Computed values

compound  space group  system  functional  remark  result
beta-Si3N4  -  Se incorporated on the N sublattice (SeN), at the N site with 3 Si neighbors (average distance 1.74 Å), spin moment 0 μB in the +1 charge state and 1 μB in the 0 charge state, with the 0 charge state in a metastable structure  HISS  one charge is never the lowest (negative U); from an extrapolated curve; such values missed their lab check  relaxation energy (charge 0, from the geometry of charge +1) 1.45 eV; Huang Rhys factor (charge 0, from the geometry of charge +1) 23
GaN  -  complex of the H interstitial and a Ga vacancy (H(i)–V(Ga)), M_tot = 1 μ_B at q = +1, M_tot = 2 μ_B at q = 0  r²SCAN  the spin is unsure; may be a broken-symmetry spin state; such values missed their lab check  relaxation energy (charge +1, from the geometry of charge 0) 0.32 eV; Huang Rhys factor (charge +1, from the geometry of charge 0) 7.4; effective phonon energy (charge +1, along the +1/0 configuration coordinate) 30 meV; relaxation energy (charge 0, from the geometry of charge +1) 0.33 eV; Huang Rhys factor (charge 0, from the geometry of charge +1) 7.9; effective phonon energy (charge 0, along the +1/0 configuration coordinate) 30 meV
monoclinic HfO2  P2_1/c  P incorporated on the O sublattice (PO), at the O site with 3 Hf neighbors (average distance 2.08 Å), spin moment 1 μB in the +2 charge state and 0 μB in the +1 charge state, with the +1 charge state in a metastable structure  r²SCAN  it has rearranged away from the named sites; one charge is never the lowest (negative U); such values missed their lab check  relaxation energy (charge +2, from the geometry of charge +1) 0.91 eV; Huang Rhys factor (charge +2, from the geometry of charge +1) 23; effective phonon energy (charge +2, along the +2/+1 configuration coordinate) 31 meV; relaxation energy (charge +1, from the geometry of charge +2) 0.93 eV; Huang Rhys factor (charge +1, from the geometry of charge +2) 24; effective phonon energy (charge +1, along the +2/+1 configuration coordinate) 32 meV
4H-SiC  P6_3mc  Ag incorporated on the Si sublattice (AgSi), at the h site of Si, total magnetic moment 2 μ_B for q = -1 and 1 μ_B for q = -2  r²SCAN  the spin is unsure; such values missed their lab check  relaxation energy (charge -1, from the geometry of charge -2) 0.24 eV; Huang Rhys factor (charge -1, from the geometry of charge -2) 3.6; effective phonon energy (charge -1, along the -1/-2 configuration coordinate) 53 meV; relaxation energy (charge -2, from the geometry of charge -1) 0.24 eV; Huang Rhys factor (charge -2, from the geometry of charge -1) 3.5; effective phonon energy (charge -2, along the -1/-2 configuration coordinate) 55 meV
alpha-Al2O3  R-3c  Ru on Al's site, net spin 2 μB at charge +1 and 1 μB at charge 0  HISS  such values missed their lab check  relaxation energy (charge +1, from the geometry of charge 0) 1.07 eV; Huang Rhys factor (charge +1, from the geometry of charge 0) 12; effective phonon energy (charge +1, along the +1/0 configuration coordinate) 81 meV; relaxation energy (charge 0, from the geometry of charge +1) 1.10 eV; Huang Rhys factor (charge 0, from the geometry of charge +1) 12; effective phonon energy (charge 0, along the +1/0 configuration coordinate) 81 meV
alpha-quartz SiO2  P3_221  Na interstitial (Na(i)), total magnetic moment 1 μB for q = 0 and 0 μB for q = -1, metastable configuration at q = -1  HISS  one charge is never the lowest (negative U); such values missed their lab check  relaxation energy (charge 0, from the geometry of charge -1) 3.76 eV; relaxation energy (charge -1, from the geometry of charge 0) 2.12 eV
Si  -  Sc on a lattice site (ScSi), total magnetic moment 0 μB for q = +1 and 1 μB for q = 0, metastable configuration at q = 0  HSE06  it has rearranged away from the named sites; such values missed their lab check  relaxation energy (charge +1, from the geometry of charge 0) 0.08 eV; Huang Rhys factor (charge +1, from the geometry of charge 0) 3.2; effective phonon energy (charge +1, along the +1/0 configuration coordinate) 25 meV; relaxation energy (charge 0, from the geometry of charge +1) 0.07 eV; Huang Rhys factor (charge 0, from the geometry of charge +1) 3.1; effective phonon energy (charge 0, along the +1/0 configuration coordinate) 24 meV
InGaZnO4  P2/m  Se incorporated on the O sublattice (SeO), ordered cation arrangement, at the O site with 2 Ga and 2 Zn nearest neighbours, mean distance 2.03 Å, net magnetization 1 μB in charge state +1 and 0 μB in charge state 0, metastable structure in charge state 0  HSE06  one charge is never the lowest (negative U); such values missed their lab check  relaxation energy (charge +1, from the geometry of charge 0) 0.71 eV; Huang Rhys factor (charge +1, from the geometry of charge 0) 22; effective phonon energy (charge +1, along the +1/0 configuration coordinate) 24 meV; relaxation energy (charge 0, from the geometry of charge +1) 0.79 eV; Huang Rhys factor (charge 0, from the geometry of charge +1) 25; effective phonon energy (charge 0, along the +1/0 configuration coordinate) 25 meV
AlN  -  Ge incorporated on the Al sublattice (GeAl), M_tot = 1 μ_B at q = 0, M_tot = 0 μ_B at q = -1  HISS  one charge is never the lowest (negative U); such values missed their lab check  relaxation energy (charge 0, from the geometry of charge -1) 1.46 eV; relaxation energy (charge -1, from the geometry of charge 0) 2.02 eV
monoclinic ZrO2  P2_1/c  S incorporated on the O sublattice (SO), O site with 3 Zr ligands, mean bond length 2.09 Å, net spin moment 0 μB when the charge is +2 and 1 μB when it is +1  HISS  it has rearranged away from the named sites; a lower electronic state was found; one charge is never the lowest (negative U); such values missed their lab check  relaxation energy (charge +2, from the geometry of charge +1) 2.76 eV; Huang Rhys factor (charge +2, from the geometry of charge +1) 44; effective phonon energy (charge +2, along the +2/+1 configuration coordinate) 61 meV; relaxation energy (charge +1, from the geometry of charge +2) 2.16 eV; Huang Rhys factor (charge +1, from the geometry of charge +2) 65; effective phonon energy (charge +1, along the +2/+1 configuration coordinate) 30 meV
CuAu-type InGaAs2  -  As-on-In antisite (AsIn), M_tot = 0 μ_B at q = +2, M_tot = 1 μ_B at q = +1  HISS  such values missed their lab check  relaxation energy (charge +2, from the geometry of charge +1) 0.19 eV; Huang Rhys factor (charge +2, from the geometry of charge +1) 10; effective phonon energy (charge +2, along the +2/+1 configuration coordinate) 18 meV; relaxation energy (charge +1, from the geometry of charge +2) 0.20 eV; Huang Rhys factor (charge +1, from the geometry of charge +2) 11; effective phonon energy (charge +1, along the +2/+1 configuration coordinate) 18 meV
Ge  -  complex of Si on a lattice site and N on a lattice site (SiGe–NGe), M_tot = 0 μ_B at q = +1, M_tot = 1 μ_B at q = 0  DD-r2SCAN  a lower electronic state was found; one charge would lose its carrier to a band; such values missed their lab check  relaxation energy (charge +1, from the geometry of charge 0) 0.25 eV; Huang Rhys factor (charge +1, from the geometry of charge 0) 14; effective phonon energy (charge +1, along the +1/0 configuration coordinate) 18 meV; relaxation energy (charge 0, from the geometry of charge +1) 0.23 eV; Huang Rhys factor (charge 0, from the geometry of charge +1) 18; effective phonon energy (charge 0, along the +1/0 configuration coordinate) 13 meV